Calculated properties

rev-vdW-DF2 on r2SCAN+rVV10 geometries gives one Cl atom on free-standing monolayer h-BN with an O-substituted single B vacancy (its 3 rim atoms replaced by O) (remark: r2SCAN+rVV10 missed the one such barrier measured; bonds of the sheet break open; partly strain, at r2SCAN+rVV10's lattice constant) an energy relative to the free atom (at the transition state for passing through) of 2.71 eV, an energy relative to ½ Cl2 (at the transition state for passing through) of 4.12 eV and an energy relative to an adatom on the pristine sheet (at the transition state for passing through) of 3.45 eV.

r2SCAN+rVV10 predicts that one Br atom on suspended monolayer hexagonal BN with a tetravacancy of one B and its three bonded neighbours (remark: not checked against measurements; roughly relaxed, and needn't be a minimum or a saddle) has an energy relative to the free atom (held at the neck of the widest channel) of 1.32 eV.